Computed values

Task: estimate the r²SCAN result for Bi2 O6 Sr1 (#162) (uniaxial strain ε = +1% along [11$\bar{2}$0]).
Answer: computed lowest direct band-gap energy E$_{dir}$ 1.893 eV

Q: What does MS-B86bl give for Hf1 Nb3 O8 (#166) ((0001) biaxial strain, ε = -2%)?
A: The N(E) within ~0.4 eV of E$_{F}$ is 0.906 states/eV per atom.